formula, symmetry, system, method, result, observed
CsRbNiH4, I-4m2, -, HSE06 hybrid DFT, mean electron mass 0.66 m_e, -
orthorhombic ordered In0.5Al0.5P0.5As0.5, "Pmm2, orthorhombic", -, HSE06@PBE, calculated smallest direct gap 1.822 eV, -
C4H10Cl2N6O4Zn, P21/c, at 2 GPa, DFT-LDA, calculated smallest direct gap 4.549 eV, -
hexagonal close-packed Ru, -, -, GFN1-xTB (tight binding), bulk modulus 217 GPa, bulk modulus 320 GPa